compound  symmetry  system  functional  remark  result
Sn diffusion along the (11-21)[1-100] symmetric tilt grain boundary in hcp Ru  -  -  DFT (r2SCAN)  this method missed its lab check  total activation energy for diffusion along [1-100] 3.18 eV; total activation energy for diffusion along [11-2-6] 3.18 eV; minimum activation energy over directions, referenced to bulk diffusion -1.60 eV; activation energy of the triple product sδD_gb minus that of bulk diffusion (easiest direction) -2.13 eV
α-Al2O3  -  Ni at the Al position, charge -1, spin 1, about C3 symmetry, nucleus: Al with 6 O at 1.82 to 1.98 Å, 3.52 Å from the atom with the most spin, mean of 3 alike  PBEsol on HSE06 geometries  -  aluminum-27 nuclear quadrupole coupling eQV_zz/h -3.34 MHz; site spin magnetisation (Voronoi-cell integration) 0.002 electrons
otherwise clean Ge(001)-2×1  -  reaction CH3* → CH2* + H* (decomposition of an adsorbed fragment; the group's H moves to a surface Ge atom that is three or more bonds from its site) at the two atoms of one dimer (Ge-CH3 and Ge-H), 2.56 nm² cell  transition-state theory on rev-vdW-DF2//r²SCAN+rVV10  r2SCAN+rVV10 missed its lab check on barriers; a lower path may exist; may be too high, as neighbouring dimers tilt alike at a saddle  common logarithm of the reaction rate constant over the barrier (s⁻¹) at T = 300 °C -9.7; common logarithm of the reaction rate constant over the barrier (s⁻¹) at T = 400 °C -6.3; common logarithm of the reaction rate constant over the barrier (s⁻¹) at T = 500 °C -3.8
glassy Ga2O3  -  without defects  LAK ΔSCF on r²SCAN geometries  such values missed their lab check; a learned potential made the glass  relative chemical shift of the mean O 1s binding energy with respect to Ga 2p, vs. crystalline β-Ga2O3, averaged over 8 quenched samples -0.08 eV; relative chemical shift of the mean O 1s binding energy with respect to Ga 2p, vs. crystalline β-Ga2O3, lowest of 8 quenched samples -0.14 eV; change in the average core-level binding-energy difference O 1s minus Ga 2p from crystalline β-Ga2O3, maximum among 8 quenched samples -0.04 eV; 1σ of Δ⟨E_B(O 1s) − E_B(Ga 2p)⟩ over 8 quenched samples 0.03 eV
α-cristobalite SiO2(101) with 4.9 single silanols per nm²  -  reaction O-SiH2(NEt2)* + NH2 → O-SiH2(NEtCHMe)* + NH3 (hydrogen abstraction by a radical; following O-H* + SiH2(NEt2)2 → O-SiH2(NEt2)* + HNEt2; the grafted Si is bonded to one O of the surface), 1.63 nm² cell  transition-state theory on HSE06-D3(BJ)//r²SCAN+rVV10 with a ωB97M-V cluster correction  not checked against measurements; depends by tenths of an eV on whether the radical is hydrogen-bonded; depends on whether the radical takes a hydrogen bond  common logarithm of the rate coefficient in s⁻¹ for reaction from the adsorbed state at T = 300 °C 8.8; common logarithm of the rate coefficient in s⁻¹ for reaction from the adsorbed state at T = 400 °C 9.4
a-InZnO (In:Zn = 1:2)  -  O atom (bonded to 4 Zn; 3.94 Å from the defect) at interstitial H (charge +1; as a hydroxyl; nearest metals Zn at 2.4 Å, Zn at 2.4 Å, Zn at 2.5 Å, Zn at 2.6 Å and In at 2.8 Å)  LAK on r²SCAN geometries  such values missed their lab check; a learned potential made the glass  C_Q (e²qQ/h) of ¹⁷O -1.78 MHz
pristine (111) facet of Rh  -  ordered monolayer of the phosphonic acid C10H6F17O3P (R-PO(OH)2 → RPO3H* + ½ H2, R = 1H,1H,2H,2H-perfluorodecyl)  r²SCAN+rVV10 on rev-vdW-DF2 geometries  not checked against measurements; a small difference, which magnifies errors  energy change per molecule added on taking the packing density from 2.30 to 2.68 per nm² (negative if energy is released) -3.3 eV; energy change per molecule added on taking the packing density from 2.68 to 3.22 per nm² (negative if energy is released) -3.1 eV
amorphous SiO2 on amorphous InGaZnO4  -  In atom (bonded to 5 O at 2.01 to 2.15 Å; 3.8 Å from the defect's centre; 4.8 Å into the amorphous InGaZnO4 from the interface) at interstitial O (charge 0; 3.2 Å into the amorphous InGaZnO4 from the interface) in a stack  PBEsol ΔSCF on HSE06 geometries  atoms' shifts narrowly missed their lab check; one small model of the interface; includes a wider rearrangement of the stack  In 3d binding energy shift with respect to the same atom without the defect -0.02 eV; initial-state term of ΔE_B(In 3d) relative to the same atom in the defect-free model -0.03 eV; core-hole screening contribution to the In 3d shift with respect to the same atom in the absence of the defect 0.01 eV
Ag  Fm-3m, #225  interstitial He at the intrinsic stacking fault on (111)  r²SCAN (VASP)  -  QTAIM charge of He at the energetically most favorable site in the fault -0.1 e; closest helium–silver contact at the energetically preferred site inside the fault 2.275 Å; net atomic charge of He from Bader analysis, far from the fault -0.1 e; d_min(He–Ag) far from the fault 2.273 Å; ΔV_rel at a site remote from the fault plane 14.0 Å³
a-GaZnO (Ga:Zn = 1:2)  -  Ga atom (bonded to 5 O at 1.86 to 2.03 Å), defect-free quenched configuration #4  HSE06 on r²SCAN geometries  such values missed their lab check; a learned potential made the glass  nuclear quadrupole coupling constant C_Q of ⁷¹Ga -13.5 MHz
single Zn adatom at a close-packed step of V(110)  -  -  RPBE  the same calculation in r2SCAN+rVV10 missed its lab check on barriers; the program warned about an electronic state  activation energy for adatom hopping on the upper terrace 0.072 eV; migration barrier along the step bottom, by hopping 0.147 eV; E_a for step descent by hopping (initial state at the upper step edge) 0.395 eV; activation energy for step descent via the exchange mechanism, starting at the upper edge 0.466 eV
antimonselite (Sb2Se3)  -  Be at the Sb position, Wyckoff position 4c, coordinated by 6 Se at an average distance of 2.95 Å, most favourable growth conditions, Δμ_Be = -1.88 eV and Δμ_Sb = -0.71 eV relative to the elemental phases  r²SCAN+rVV10 with HSE06 band edges  not checked against measurements  defect formation energy ΔH_D,q (q = +1, E_F = E_V) 0.69 eV; defect formation energy ΔH_D,q (q = -1, E_F = E_V) 1.64 eV; formation energy ΔE_f with the Fermi level at the center of the bandgap 0.93 eV
monoclinic HfO2  P21/c  W on Hf's site next to interstitial H, net spin 2 μB at charge +1 and 1 μB at charge 0, in a metastable form at charge +1  DD-r²SCAN  -  ΔQ in the one-dimensional configuration coordinate diagram (+1/0) 4.53 amu^½ Å; largest atomic displacement between the +1 and 0 charge states 1.18 Å
neutral Al–N bond hydrolysis in Al(OH)2(H2O)–NHAl(OH)2(H2O) (AlN cluster model) in water  -  extra explicit H2O: 3, medium: pure water, reaction: hydrolysis  DLPNO-CCSD(T)/CBS//B3LYP-D4 plus ωB97M-V/SMD solvation  this method missed its lab check; the change with temperature is unreliable; the metal has fewer neighbors than in many solids, so may react far more easily than its film; the metal may hold too few waters; ωB97M-V's barriers on metals are below measured ones; forms with a further bridge, which can be much lower, were left out  base-10 logarithm of the per-bond Eyring rate (s⁻¹) in neat water at 80 °C 3.8; base-10 logarithm of the per-bond Eyring rate (s⁻¹) in neat water at 160 °C 3.6
rupture of the Si-N bond of Si(NHSiH3)2(NH2)-NH2 (cluster model of silicon nitride) in aqueous solution by the anion HO2⁻ with its O-O bond kept  -  with 3 extra explicit water molecules and 1 M etchant, via an associative route  ωB97M-V/C-PCM//B3LYP-D4  this method missed its lab check; the change with temperature is unreliable; ωB97M-V's Si-N barriers are far below those from measured etch rates  lg(k/s⁻¹) per bond from Eyring theory at 80 °C and c(etchant) = 1 mol/L 5.0
a-InGaO (In:Ga = 1:5)  -  In atom (bonded to 6 O at 2.11 to 2.43 Å), defect-free quenched configuration #6  DFT (r2SCAN)  such values missed their lab check, which had only other elements; a learned potential made the glass  ¹¹⁵In quadrupole coupling C_Q (eQV_zz/h) -155 MHz; η (EFG) 0.29